Simulation summary

Formula  Space group  Functional  Result
mercury polonide  Fm-3m  r2SCAN+rVV10  average Bader charge of Hg -0.01 e; average Bader charge of Po 0.01 e
Sr4Sn4O11  P1  r2SCAN shifted to the HSE06 gap  computed absorption edge offset above Eg 0.18 eV; photon energy hν at the 10 per micron onset of direct absorption 2.22 eV; absorption coefficient at 589 nm from direct transitions 0.00 per μm; ideal solar cell efficiency for a 0.5 μm thick absorber with direct absorption only 18.2 %